First-principles data

PBEsol ΔSCF on r2SCAN+rVV10 geometries predicts that a surface Ni atom (bonded to 4 Si, and to N of the adsorbate; 0.3 Å above the adsorbate-free surface's top heavy atom) beside intact adsorbed N2 on bare NiSi(010), in the setting Pnma, whose b is the shortest axis (coverage 0.89 per nm²) (remark: its lab check passed, but had no case like this; the thin slab distorts; the surface is metastable, as it has a lower form) has a ΔBE(Ni 2p3/2) vs. the substrate peak of -0.46 eV.